{"compound": "Cd4Hg2SeS5", "space_group": "P3m1", "method": "DFT (PBE)", "Cd2HgS3–Cd2HgSe3 mixing energy (P3m1 endmembers as reference) [meV/atom]": 8.492}